DFT results

formula & symmetry & case & lab value & functional & computed band gap [eV] \\
\hline
Zr8ZnCd3O2 & P1 & - & - & hybrid DFT (HSE06) & 0.0 \\
Ca1 Ir1 Y1 & - & (110) surface slab, ~7 Å thick, outermost Ca replaced by Mg & - & DFT-PBEsol & 0.0 \\
TeSe & P212121 & - & Se0.5Te0.5 (alloy, P3121): optical gap = 0.75 eV (approximate, nominal composition, optical absorption) & PBEsol+D3(BJ) & 0.0 \\
HgS & Pmmn & (100) surface, 8.4 Å film & bulk HgS (P3121): band gap = 2.0 eV (red form) & SCAN+rVV10 & 1.1 \\
Hf2Zr7 & P-62m & - & - & HSE12s & 0.0 \\
Al5 As4 Ga3 P4 & Cm & - & - & hybrid DFT (HSE06) & 1.1 \\
Au4In2SnSb & I4/mmm & (100) surface, 5.6 Å film & - & hybrid DFT (HSE06) & 0.0 \\
(110)-oriented Nb1 O4 V1 surface & C2/m & 11.0-Å-thick slab & - & hybrid DFT (HSE06) & 2.7 \\